Computed values

monoclinic HfO2 [P2_1/c, No. 14], defect pair of a titanium-on-hafnium substitution and a tin-on-hafnium substitution (Ti_Hf–Sn_Hf), charge +1, spin 1/2, about C1 symmetry, nucleus: O with 1 Sn at 2.03 Å and 2 Hf at 2.07 to 2.18 Å, 2.8 Å from the atom with the most spin
functional: r²SCAN on HSE06 geometries
¹⁷O quadrupolar coupling constant CQ: -3.78 MHz
Voronoi spin population of the atom: 0.039 electrons

tetragonal SrTiO3, defect pair of an oxygen vacancy and an aluminum-on-titanium substitution (V_O–Al_Ti), charge +2, spin 1/2, on the O site with 4 Sr and 2 Ti at a mean 2.49 Å, about C1 symmetry, nucleus: Sr with 11 O at 2.64 to 2.80 Å, 2.67 Å from the atom with the most spin
functional: DFT-HSE06
remark: some of the distortion may be the host's own
electric quadrupole coupling constant of strontium-87: -23.7 MHz
electric field gradient asymmetry parameter: 0.50
Voronoi spin population of the atom: -0.005 electrons
s contribution to the site's PAW-sphere spin magnetisation: -0.004 electrons
d-orbital spin population in the atom's PAW sphere: -0.003 electrons